Compound & Space group & System & Theory & Remark & Result \\
\hline
nowackiite (As$_{4}$Cu$_{6}$S$_{12}$Zn$_{3}$) & - & S-site N (N$_{S}$), Wyckoff site 9b, x = 0.11, y = 0.36, z = 0.74, growth conditions minimizing the defect formation energy & r2SCAN with HSE06 band edges & - & defect formation energy E^f for a mid-gap Fermi level 2.17 eV \\
monoclinic Fe$_{2}$S$_{3}$V & P2$_{1}$/m & - & HSE & - & calculated E$_{g}$ (monolayer) 0.97 eV \\
BaZrN2 & P4/nmm & S on N's site, site 2c at 0.25 0.25 0.68 & HSE & - & (+1/0) level relative to the valence band maximum 2.07 eV; (+1/0) level's depth below the conduction band minimum 0.00 eV \\
tetragonal Cd$_{2}$GeP$_{4}$Sn & I$\bar{4}$ & neutral Ge-site vacancy (V$_{Ge}$), Ge-rich chemical potentials & r²SCAN & ends as P on Ge's site beside a vacancy of P & change in total magnetization 0.0 μ_B \\